First-principles data

Q: What does r²SCAN give for TiRhPtCu in Pmmm, #47 (at a pressure of 4.5 GPa)?
A: The a is 3.504 angstrom, the b-axis lattice constant is 3.851 angstrom, the lattice parameter c is 4.012 angstrom, the density is 12.56 g/cm3, the avg. NN distance r_NN is 2.603 angstrom and the d_min(Ti–first shell) is 2.603 angstrom.

Q: What does BEEF-vdW give for RhNiAgIr3 in Amm2?
A: The average DOS within approximately ±0.2 eV of the Fermi level is 1.503 states/eV per atom.

Q: What does r²SCAN give for ScCo2C in P6222?
A: The E_form is -0.3 eV atom⁻¹.

Task: estimate the optPBE-vdW result for NiCo6Ag in P4/mmm, #123 (at a pressure of 3 GPa).
Answer: average DOS within approximately ±0.2 eV of the Fermi level 1.214 states/eV per atom, spin polarization near the Fermi level -76.25 % and largest atomic spin magnetic moment 1.685 μB

Task: estimate the r²SCAN result for Zn8S5Se2Te in P3m1 (-0.75% biaxial strain in the (0001) plane).
Answer: out-of-plane strain normal to (0001) 0.451 %

Task: estimate the DD-RSH-CAM result for LiYO2 in P4/nmm, #129 (with the lattice vectors of LiBiO2).
Answer: E_onset (α = 10 μm⁻¹) 6.719 eV, spectral reflectance at 589 nm 7.520 %, real refractive index (589 nm) 1.756, extinction coefficient κ (λ = 589 nm) 0.000, real refractive index (193 nm) 2.085 and extinction coefficient κ (λ = 193 nm) 0.035

Task: estimate the HSE12s result for NiSnPd3Al in P-6m2.
Answer: theoretical energy band gap 0.0 eV

Task: estimate the optB88-vdW result for SrBaBi in I4/mmm, #139 (with the lattice vectors of SrBaSb).
Answer: theoretical energy band gap 0.0 eV

Q: What does PBEsol give for MoCo7 in P-6m2, #187?
A: The average DOS within approximately ±0.2 eV of the Fermi level is 0.909 states/eV per atom, the spin polarization near the Fermi level is -30.97 %, the Hill shear modulus is 128.5 GPa, the aggregate Young's modulus Y (VRH) is 331.1 GPa, the single-crystal elastic constant C11 is 435.4 GPa and the single-crystal elastic constant C12 is 186.5 GPa.

Q: What does HSE06 give for Ag2AlInS2Te2 in C2, #5?
A: The mean distance between the indium site and the 4 closest atoms is 2.640 angstrom.

Task: estimate the HSE06+D3(BJ) result for 3R-tantalum(IV) selenide.
Answer: average DOS within approximately ±0.2 eV of the Fermi level 0.607 states/eV per atom and Fermi velocity averaged over the Fermi surface 3.550 10⁵ m/s

Q: What does LDA give for Hg4P6N12O in I-43m, #217?
A: The hole eff. mass (directional harmonic avg.) is 2.221 m0, the Hill shear modulus is 48.00 GPa, the aggregate Young's modulus Y (VRH) is 132.2 GPa, the single-crystal elastic constant C11 is 232.0 GPa and the single-crystal elastic constant C12 is 153.2 GPa.